Computed values

[r2SCAN+rVV10] orthorhombic IrTe₃ in Pca2₁, (010) slab: surface energy γ = 0.61 J m-2
[DFT-PBEsol] tetragonal GaSc₂GeO₂ in P4̄m2, (001) slab: surface energy γ = 1.13 J m-2
[DFT (r2SCAN)] rhombohedral PbMg₂N in R3̄m, (0001) slab: surface energy γ = 0.67 J m-2
[r2SCAN+rVV10] rhombohedral Bi₂BeCs₆Te in R3̄m, (0001) slab: surface energy γ = 0.16 J m-2
[r2SCAN+U] magnesiochromite (Cr₂MgO₄), (331) slab: surface energy γ = 2.29 J m-2
[r2SCAN+rVV10] Cd2Sn2SbP3 in C2, (40-1) surface: surface energy γ = 0.73 J m-2
[DFT (r2SCAN)] cubic AlLiSi in F4̄3m, (211) slab (remark: may be polar): surface energy γ = 1.19 J m-2
[DFT (r2SCAN)] M-type LuTaO4 in C2/c, (010) surface: surface energy γ = 0.79 J m-2
[DFT (r2SCAN)] cubic FeCaH₃ in Pm3̄m, (100) slab: surface energy γ = 1.33 J m-2
[DFT (r2SCAN)] tetragonal Zr₄N₃ in P4/mmm, (100) slab: surface energy γ = 1.56 J m-2
[DFT (r2SCAN)] trigonal SiBCP in P3m1, (202̄1) slab (remark: may be polar): surface energy γ = 2.33 J m-2
[r2SCAN+rVV10] tetragonal Rb₄O in I4/mmm, (112) slab: surface energy γ = 0.16 J m-2
[DFT (r2SCAN)] trigonal Ga₃Pt₂ in P3̄m1, (112̄0) slab: surface energy γ = 1.07 J m-2
[r2SCAN+U] Mg4VO5 in I4/mmm, (001) surface (remark: may be polar): surface energy γ = 1.22 J m-2
[DFT (r2SCAN)] PbSb2O6-type CaSb2O6 in P-31m, (2-1-12) surface: surface energy γ = 1.16 J m-2
[DFT (r2SCAN)] monoclinic RuP₄ in P2₁/c, (120) slab: surface energy γ = 1.41 J m-2
[DFT (r2SCAN)] monoclinic Cd₂Si₂AsP₃ in C2, (210) slab: surface energy γ = 0.78 J m-2
[r2SCAN+rVV10] MgCd3Te4 in Amm2, (010) surface: surface energy γ = 0.47 J m-2
[r2SCAN+rVV10] NaVCl6 in C2/c, (110) surface (remark: may be polar): surface energy γ = 0.19 J m-2
[DFT (r2SCAN)] Pb2ZrTiO6 in P4mm, (101) surface: surface energy γ = 0.99 J m-2
[DFT (r2SCAN)] trigonal Zn₂CaOS₂ in P3m1, (011̄1) slab: surface energy γ = 0.78 J m-2
[DFT (r2SCAN)] ZrTiN2 in I41/amd, (100) surface: surface energy γ = 1.45 J m-2
[r2SCAN+rVV10] monoclinic NaGe₂Br₅ in C2, (403̄) slab: surface energy γ = 0.17 J m-2
[r2SCAN+rVV10] tetragonal PbCa₂SrTe₄ in P4/mmm, (100) slab: surface energy γ = 0.41 J m-2